Task: estimate the HISS result for the SrZnGa2Sn(100) surface in Imm2, no. 44 (8.9 Å film) (remark: doubtful: it includes the strain energy of another functional's geometry).
Answer: surface energy 0.64 J/m²